Crystal, Space group, Method, C44 [GPa], Poisson's ratio (Voigt–Reuss–Hill average), Isotropic aggregate VP [km/s], vt (polycrystal) [km/s], θD^el [K]
ZnPd2CoSc4, R-3m, MACE-MPA-0 (machine-learned potential), 35.50, 0.322, 4.743, 2.429, 311.7
AuBa2O2I, R-3m, MACE-MPA-0 (machine-learned potential), 9.86, 0.354, 3.096, 1.470, 158.6
Hf2MgB6, P6/mmm, PET-MAD-S 1.6 (machine-learned potential), 156.4, 0.148, 6.670, 4.287, 656.5
Hg3ZnSe2Te2, R3m, PBEsol, 14.03, 0.352, 3.047, 1.456, 156.8